Calculated properties

[HSE06 hybrid DFT] 2H-WS2 in No. 194, missing sulfur atom adjacent to the hydrogen interstitial (v_S–H_i), 2H polytype, at the measured lattice, charge -1, C3v symmetry (remark: the ground state's spin is unsure): mean distance from H to 3 W neighbours (for the defect's H) = 2.034 Å